Formula, Case, Functional, Remark, Bond length d(Br-Si) [Å], Vertical position with respect to the top non-H surface atom prior to adsorption [Å]
amorphous Al2O3 with a surface OH density of 7.2 nm⁻², "Br atom (in Br3Si; bonded to Si; one of 3 alike) of reacted SiBr4 (split into Br3HOSi (with OH from the slab, with no bond to the surface) and Br (on Al)), adsorbed at a surface density of 0.90 × 10¹⁴ per cm²", r2SCAN+rVV10, "one small patch, and a learned potential made the glass; the surface is metastable, as it has a lower form; other products may be lower", 2.23, 1.1
clean Si(100)-p(2×2) surface with asymmetric dimers, "Br atom (in Br3Si; bonded to Si; one of 3 alike) of reacted SiBr4 (split into Br3Si (on Si) and Br (on Si)), adsorbed at a surface density of 0.85 × 10¹⁴ per cm²", r2SCAN+rVV10, other products may be lower, 2.21, 2.9